Calculated properties

* reaction MoHCp(CO)3(g) → Mo(s) + 1/2 C2H4(g) + 2 C2H2(g) + 3 CO(g): ωB97M-V with measured sublimation enthalpies (remark: this method missed its lab check) reaction enthalpy at 298 K 4.80 eV
* O vacancy close to the Si(001)/Si₄O₅N₂ interface, 0.3 Å into the amorphous Si4O5N2 from interface 1, total charge 0, reaction: Si-Si + NH3 → Si-NH2 + H-Si: r2SCAN (remark: one path at one site in one model; an end point may not be fully relaxed; not checked against measurements) reaction energy (final less initial state) -0.70 eV